Calculated properties

compound  space group  case  method  result  experiment
ordered Si$_{2.5}$Ge$_{0.5}$N$_{4}$  Pm  neutral vacancy on the silicon sublattice (site 3 of 5), 28-atom cell, from the pure elements  GGA-PBEsol  formation energy 11.82 eV  -
ordered Sn$_{0.25}$Si$_{0.75}$C  P$\bar{4}$3m  -  GGA-PBEsol  hole eff. mass (directional harmonic avg.) 0.592 mₑ; G$_{H}$ 147.7 GPa; VRH Young's modulus 354.2 GPa; maximum phonon frequency at Γ (simulation cell) 782.2 cm-1; mixing energy relative to SnC and SiC in the F$\bar{4}$3m structure 87.66 meV/atom; ν (Hill average) 0.199  -
K$_{2}$WCl$_{6}$ (dipotassium hexachlorotungstate)  Fm$\bar{3}$m  -  PET-OMat-S (machine-learned potential)  E$_{f}$ -1.54 eV/atom  formation enthalpy -1380 kJ/mol (single crystal, 298 K)
GeSiO4  P21/c  (001) surface, 9.4 Å film  revPBE+D3(BJ)  electron affinity (EA) 4.43 eV  -